Calculated properties

Calculations on single Hf atom on bicrystalline freestanding monolayer h-BN, 21.8° tilt boundary, 5-7 ring structure with N-N bonds with RPBE on r2SCAN+rVV10 geometries (remark: the same calculation in r2SCAN+rVV10 missed its lab check; the highest hop lies on one face, not in the crossing) yield a transition-state energy for penetration relative to the free atom of 0.18 eV and an energy at the through-sheet saddle point with respect to an adatom on the defect-free sheet of 0.30 eV. With DD-PBE0 on HSE06 geometries, we obtain for Si on Al's site next to interstitial N in wurtzite AlN [P63mc] (charge -1, spin 1/2, about C1 symmetry, nucleus: Al with 5 N at 1.92 to 2.08 Å, 2.94 Å from the atom with the most spin) (remark: this charge is never the stable one; the isotropic part lacks core polarization) an isotropic ²⁷Al HFCC of 27.8 MHz and a ²⁷Al anisotropic hyperfine constant b (A∥ = a + 2b) of 1.37 MHz. Calculations on wurtzite GaN co-doped with Mg (16.7% of cation sites) and Sn (16.7% of cation sites) (0 GPa, Ga₃₂Mg₈Sn₈N₄₈ quasirandom supercell, single configuration, one polar domain) with DFT (LDA) (remark: not checked against measurements) yield an elastic stiffness coefficient c11 (Voigt notation) of 303 GPa, an elastic stiffness coefficient c12 (Voigt notation) of 124 GPa, an elastic stiffness coefficient c13 (Voigt notation) of 97 GPa, an elastic stiffness coefficient c33 (Voigt notation) of 318 GPa and an elastic stiffness coefficient c44 (Voigt notation) of 79 GPa. Calculations on an O atom (neighbours Ga at 1.77 Å (which has 4 O), Ga at 1.82 Å (3 O); 2.96 Å from the defect) at an O vacancy (charge 0; the missing O was bonded to 3 Ga; nearest metals Ga at 1.5 Å, Ga at 1.5 Å, Ga at 3.4 Å, Ga at 3.7 Å and Ga at 3.7 Å) in non-crystalline In-Ga oxide of metal composition In:Ga = 1:5 (1 eV broadening applied, energy calibrant: measured ZnO peak) with LAK with a full core hole on r2SCAN geometries (remark: such values missed their lab check; a learned potential made the glass; includes a lasting rearrangement of the glass) yield a leading-edge position of the O K-edge XAS at σ_abs = 0.25 Mb of 531.06 eV, a centroid energy of the O K-edge absorption spectrum between 528 and 548 eV of 538.84 eV, an O K-edge XAS peak position (1st of 5 peaks) of 532.7 eV, an energy of the 2nd of 5 peaks in the O K-edge XANES of 534.7 eV, a position of the 3rd of 5 oxygen K-edge X-ray absorption peaks of 538.0 eV and an oxygen K-edge absorption peak energy (4th of 5 peaks) of 541.4 eV.